Ti4RhPd (space group P4/mmm), -1% biaxial strain in the (001) plane by SCAN → density of electronic states g(E) within roughly 0.2 eV on either side of the Fermi level 0.601 states/eV per atom
YRuIr (space group Imma, #74), biaxially strained by +3% in the (001) plane by r2SCAN → density of electronic states g(E) within roughly 0.2 eV on either side of the Fermi level 0.968 states/eV per atom, strain energy Es 20.27 meV per atom, mean biaxial stress (tension positive) 5.997 GPa
NbAu3 (space group P4/nmm), on the lattice of VAu3 by HSE06 → density of electronic states g(E) within roughly 0.2 eV on either side of the Fermi level 0.456 states/eV per atom
SrZnPd2Ga (space group I-4m2, #119) by PBEsol → density of electronic states g(E) within roughly 0.2 eV on either side of the Fermi level 0.421 states/eV per atom, intraband plasma frequency ωp (isotropic average) 5.528 eV, intraband plasma frequency ωp (E ∥ ab) 6.040 eV, mean ρ0 × λ over crystal directions 12.84 10⁻¹⁶ Ω m², ρλ perpendicular to the c-axis 11.02 10⁻¹⁶ Ω m²
MoNiCu (space group P-6m2, #187) by SCAN+rVV10 → density of electronic states g(E) within roughly 0.2 eV on either side of the Fermi level 0.354 states/eV per atom, average band velocity magnitude at EF 4.860 10⁵ m/s
SrRhAl6 (space group P4/mmm, #123) by HSE12s → density of electronic states g(E) within roughly 0.2 eV on either side of the Fermi level 0.319 states/eV per atom
WAu2 (space group Immm, #71) by PBEsol (remark: doubtful) → density of electronic states g(E) within roughly 0.2 eV on either side of the Fermi level 1.140 states/eV per atom, average band velocity magnitude at EF 3.021 10⁵ m/s
V4Cr (space group I4/m, #87) by OFR2 → density of electronic states g(E) within roughly 0.2 eV on either side of the Fermi level 1.395 states/eV per atom